Computed values

WC in P-6m2, free-standing 0.51 nm thick (10-10) film, 4 atomic layers, unlike faces with the top one C-terminated, 300 K, current along [0001], by projection on atomic spheres | DFT-r2SCAN (remark: magnetic here, unlike the bulk, perhaps spuriously; functionals differ widely on its moments) | share of the ballistic conductance (layer 1 from the top, C): 6.7 % | share of the ballistic conductance (layer 2 from the top, W): 18.4 % | share of the ballistic conductance (layer 3 from the top, C): 6.5 % | share of the ballistic conductance (layer 4 from the top, W): 68.4 %